FeIrMn6N2 (Fm-3m, No. 225) by PET-OMat-S (machine-learned potential) → volume 11.0 Å³/atom
CN2NbTa2 (Pm, No. 6) by DFT (r2SCAN) → volume 11.7 Å³/atom